Computed values

- HgGeS (space group Pmmn, orthorhombic): DFT-PBEsol formation energy -0.16 eV per atom
- Sr2CeZrN4 (space group P2/c), 2 + 2 superlattice: DFT-HSE06 (remark: doubtful) mean electron effective mass 0.43 electron masses
- MoWP2Br2 (space group No. 156): SevenNet-0+D3(BJ) (machine-learned potential) (remark: doubtful: it relaxed to a cell whose proportions differ from the given one's by over 8%) bulk modulus 61 GPa
- BaCuSi$_{2}$ (space group Cmcm, orthorhombic): DFT-HSE06 formation energy -0.24 eV per atom
- Ti$_{2}$Zn$_{3}$Rh$_{3}$ (space group R$\bar{3}$m, rhombohedral), SL with (m, n) = (1, 1): DFT-PBEsol volume 13.8 Å³ per atom
- TiNi$_{2}$Pt$_{2}$ (space group P2/m, monoclinic), SL with (m, n) = (1, 1): DFT (LDA) net magnetic moment 0.12 μB per atom
- CoIr$_{2}$Si$_{2}$ (space group P$\bar{3}$m1, trigonal): DFT-HSE06 calculated band gap 0.00 eV
- KYbSe2 (space group P63/mmc): DFT-HSE06 mean electron effective mass 0.50 electron masses
- NbMoN (space group P4/nmm, tetragonal): DFT (LDA) calculated band gap 0.00 eV
- SrMg$_{2}$As$_{2}$ (space group I4/mmm, tetragonal): DFT-PBEsol calculated band gap 0.27 eV
- ordered Mg$_{0.5}$Cd$_{0.5}$Te (space group P$\bar{6}$m2, hexagonal), SL with (m, n) = (2, 2): DFT-r2SCAN volume 27.4 Å³ per atom
- Zr$_{3}$Ta$_{3}$AlIr (space group R32, rhombohedral), SL with (m, n) = (2, 2): DFT-r2SCAN volume 18.7 Å³ per atom
- ordered ZrTe$_{0.5}$Se$_{0.5}$ (space group Pmc2$_{1}$, orthorhombic): DFT-HSE06 density of states within about 0.4 eV of the Fermi level 0.298 states/eV per atom
- CoPd$_{3}$ (space group I4/mmm, tetragonal): HISS density of states within about 0.4 eV of the Fermi level 0.366 states/eV per atom, spin polarisation near the Fermi level -36.66 %, largest spin moment on one atom 2.739 μB [observed: CoPd3 (phase not stated): ordered moment = 2 μB (for Co, neutron diffraction)]
- PbSeS (space group P2/m, monoclinic), SL with (m, n) = (1, 1): DFT-HSE06 volume 30.1 Å³ per atom
- GaTeSiAs, sheet: DFT (LDA) calculated smallest direct gap 1.004 eV
- ordered PbSe$_{0.5}$S$_{0.5}$ (space group P4/mmm, tetragonal), SL with (m, n) = (1, 1): DFT-PBEsol density 8.051 g/cm³, mean distance to the nearest neighbour 3.002 Å, lattice constant a 4.249 Å, lattice constant c 6.004 Å, mean distance from Se to its 6 nearest neighbours 3.003 Å, mean distance from S to its 6 nearest neighbours 3.003 Å
- NbVRu$_{4}$Zn$_{2}$ (space group P4/mmm, tetragonal), SL with (m, n) = (1, 1): MS-PBEl density of states within about 0.4 eV of the Fermi level 0.615 states/eV per atom
- GePoS (space group P2$_{1}$/m, monoclinic): r²SCAN+rVV10 density of states within about 0.4 eV of the Fermi level 0.462 states/eV per atom
- Ta$_{8}$CuAuGa$_{2}$ (space group P42$_{1}$2, tetragonal), SL with (m, n) = (2, 2): DFT-PBEsol formation energy -0.11 eV per atom
- K2AlInSb2 (space group P2/m), 2 + 2 superlattice: PET-OMAD-S (machine-learned potential) bulk modulus 22 GPa
- MnSeS (space group P3m1, trigonal), SL with (m, n) = (3, 3): PBEsol+DMFT largest lasting moment of a d shell in the paramagnet 3.017 μB, largest instantaneous moment of a d shell 3.272 μB
- Zn$_{2}$HfSnO$_{6}$ (space group R3, rhombohedral), SL with (m, n) = (2, 2): DFT-HSE06 volume 11.4 Å³ per atom
- Pu$_{2}$Ir$_{3}$Rh$_{3}$B$_{4}$ (space group P6/mmm, hexagonal), SL with (m, n) = (1, 1): PET-OMat-S (machine-learned potential) elastic constant C44 120.5 GPa, Poisson's ratio (Hill average) 0.273, longitudinal speed of sound in a polycrystal 5.110 km/s, transverse speed of sound in a polycrystal 2.855 km/s, elastic Debye temperature 398.3 K